DFT results

harmonic transition-state theory on RPBE//rev-vdW-DF2 run on reaction chd* → cyclo[CH₂CHCHCHCHCH]* + H* on Rh(111) precovered with 7.9 CO per nm², 1.01 nm² cell, chd: 1,3-cyclohexadiene finished: log10 of the reverse rate constant in s⁻¹ at 300 °C, per site at unit coverages = 8.4
harmonic transition-state theory on r2SCAN+rVV10//rev-vdW-DF2 run on the reaction Ni(CO)* → Ni* + CO* on Ni-terminated δ-Ni2Si(100) (axes b < a < c) precovered with 15.3 Si per nm², 1.05 nm² cell (remark: the same calculation in rev-vdW-DF2 missed its lab check on clean surfaces' barriers; the surface itself rearranges; the barrier may be far too high, as the path may not begin at the reactant's lowest pose) finished: log10 of the reverse rate constant in s⁻¹ at 300 °C, per site at unit coverages = 12.1
harmonic transition-state theory on r2SCAN+rVV10//rev-vdW-DF2 run on surface reaction N₂(ad) → 2 N(ad) on Ru(10-15) with coadsorbed NH (8.9 nm⁻²), surface cell area 1.35 nm² (remark: the same calculation in rev-vdW-DF2 missed its lab check on clean surfaces' barriers; the layer rearranges into a higher form than its reference, and a lower one may exist; the barrier may be too high, as the path starts above the reactants' lowest state) finished: log10 of the reverse rate constant in s⁻¹ at 300 °C, per site at unit coverages = 2.6
harmonic transition-state theory on r2SCAN+rVV10//rev-vdW-DF2 run on the reaction TiBr4* + SiI3* → TiBr3* + SiBrI3* on Si-terminated C49-TiSi2(021) (axes a < c < b) (remark: the same calculation in rev-vdW-DF2 missed its lab check on barriers; the surface itself rearranges; close to its periodic image, so may depend on the cell's size; only an estimate, as no saddle converged; further bonds break past the saddle) finished: log10 of the reverse rate constant in s⁻¹ at 300 °C, per site at unit coverages = 7.2
harmonic transition-state theory on rev-vdW-DF2 run on H transfer from adsorbed CHCHCHCHCCHCH to the Ni/Si-terminated NiSi(010) surface (unit cell with b < a < c) to give CHCHCCHCHCHC* and H* (remark: this method missed its lab check on barriers; the surface itself rearranges) finished: log10 of the reverse rate constant in s⁻¹ at 300 °C, per site at unit coverages = -1.0
harmonic transition-state theory on r2SCAN+rVV10//rev-vdW-DF2 run on the reaction BH3* → BH2* + H* on Mo(321) precovered with 3.6 N(CH3)2 per nm², 1.11 nm² cell (remark: the same calculation in rev-vdW-DF2 missed its lab check on clean surfaces' barriers; the layer rearranges into a higher form than its reference, and a lower one may exist) finished: log10 of the reverse rate constant in s⁻¹ at 300 °C, per site at unit coverages = 6.9